monoclinic Sn3GeSi2N8 (space group No. 6), neutral Sn_Si center (site 2 of 2), relative to the pure elements, supercell of 28 atoms | LAK (remark: doubtful: it includes the strain energy of another functional's geometry) | formation energy: 3.53 eV
monoclinic ScLuSi2O7 (space group No. 5), neutral H_i center, relative to the pure elements, supercell of 33 atoms | PBE (remark: doubtful: it includes the strain energy of another functional's geometry) | formation energy: 2.98 eV